Calculated properties

Compound, Symmetry, Case, Functional, Remark, Result
TaW, Cmmm, "(010) surface, 13.9 Å film", DFT (LDA), -, mean density of states in a window of roughly ±0.2 eV centred on EF 0.833 states/eV per atom
CrZrHfN3, I4mm, "(110) face, film 9.0 angstroms in thickness", DFT-PBE, -, mean density of states in a window of roughly ±0.2 eV centred on EF 0.238 states/eV per atom; spin polarization near EF -13.36 %; largest single-site spin moment (m_max) 2.830 Bohr magnetons
hcp titanium, -, "(0001) face, film 4.6 angstroms in thickness", DFT (LDA), -, mean density of states in a window of roughly ±0.2 eV centred on EF 2.053 states/eV per atom
bcc Fe, Im-3m, "(001) surface, 8.5 Å film", WC, -, mean density of states in a window of roughly ±0.2 eV centred on EF 1.261 states/eV per atom; spin polarization near EF -34.28 %; largest single-site spin moment (m_max) 2.950 Bohr magnetons
rhombohedral bismuth, -, "(11-20) face, film 11.5 angstroms in thickness", DFT-PBE, doubtful, mean density of states in a window of roughly ±0.2 eV centred on EF 0.128 states/eV per atom
B2 AlIr, Pm-3m, "(110) face, film 4.2 angstroms in thickness", DFT (LDA), -, mean density of states in a window of roughly ±0.2 eV centred on EF 0.776 states/eV per atom
Ni2InSb, Pmn21, "(100) surface, 3.8 Å film", DFT (LDA), -, mean density of states in a window of roughly ±0.2 eV centred on EF 0.779 states/eV per atom
rutile-type rhodium dioxide, -, "(001) face, film 9.3 angstroms in thickness", DFT-PBEsol, -, mean density of states in a window of roughly ±0.2 eV centred on EF 0.746 states/eV per atom
B27 titanium monosilicide, -, "(100) face, film 9.8 angstroms in thickness", DFT (LDA), -, mean density of states in a window of roughly ±0.2 eV centred on EF 0.612 states/eV per atom
silver, -, "(0001) surface slab, about 10 Å thick, with gold in place of the outermost silver", DFT-PBEsol, doubtful, mean density of states in a window of roughly ±0.2 eV centred on EF 0.285 states/eV per atom
NiIrGe, P4/nmm, -, DFT-PBE, -, mean density of states in a window of roughly ±0.2 eV centred on EF 0.884 states/eV per atom
CuPtO2, Pmna, "(110) face, film 6.6 angstroms in thickness", DFT-PBEsol, -, mean density of states in a window of roughly ±0.2 eV centred on EF 0.733 states/eV per atom
nickel monoaluminide, -, "(110) surface slab, about 12 Å thick, with platinum in place of the outermost aluminum", DFT-PBE, -, mean density of states in a window of roughly ±0.2 eV centred on EF 0.609 states/eV per atom
Ni3Sn, P63/mmc, "(10-10) surface, 9.1 Å film", DFT (LDA), -, mean density of states in a window of roughly ±0.2 eV centred on EF 1.012 states/eV per atom
selenium monosulfide, P4/mmm, "(001) face, film 16.5 angstroms in thickness", DFT-r2SCAN, -, mean density of states in a window of roughly ±0.2 eV centred on EF 0.413 states/eV per atom
YLu, R-3m, "(10-10) face, film 4.0 angstroms in thickness", DFT-PBE, -, mean density of states in a window of roughly ±0.2 eV centred on EF 2.365 states/eV per atom
Ni3Co2, Immm, "(001) face, film 12.2 angstroms in thickness", DFT-PBEsol, -, mean density of states in a window of roughly ±0.2 eV centred on EF 1.246 states/eV per atom; spin polarization near EF -76.07 %; largest single-site spin moment (m_max) 1.871 Bohr magnetons
NbMoN2, P-6m2, "(11-20) surface, 4.4 Å film", AM05, -, mean density of states in a window of roughly ±0.2 eV centred on EF 0.719 states/eV per atom
tetragonal LaC2, I4/mmm, "(110) surface, 16.5 Å film", DFT-PBEsol, -, mean density of states in a window of roughly ±0.2 eV centred on EF 0.338 states/eV per atom
Bi3Se4, R-3m, -, DFT (LDA), -, mean density of states in a window of roughly ±0.2 eV centred on EF 0.389 states/eV per atom
hcp manganese, P6_3/mmc, "(0001) face, film 4.0 angstroms in thickness", DFT-r2SCAN, doubtful, mean density of states in a window of roughly ±0.2 eV centred on EF 1.223 states/eV per atom
Hg2Sr3, P4/mbm, -, DFT-PBE, doubtful, mean density of states in a window of roughly ±0.2 eV centred on EF 0.930 states/eV per atom
Os, P63/mmc, "(10-11) surface, 12.5 Å film", DFT-PBEsol, -, mean density of states in a window of roughly ±0.2 eV centred on EF 0.851 states/eV per atom
TiH2, -, "(110) film, about 8 Å thick, with Lu for the outermost Ti", PBE+SOC, -, mean density of states in a window of roughly ±0.2 eV centred on EF 0.443 states/eV per atom